Simulation summary

We ran HISS on interstitial O near the interface of amorphous SiO2 on amorphous InGaZnO4 (model 2) (4.0 Å into the amorphous InGaZnO4 from interface 2, bonded to 2 In + 1 Zn at charge +1, bonded to 2 In + 1 Zn at charge -2) (remark: one site in one model; the defect moves or rebonds away from this site; the same calculation in HSE06 missed its lab check) and found that its +1/0 CTL referenced to the VBM of amorphous InGaZnO4 is 1.67 eV.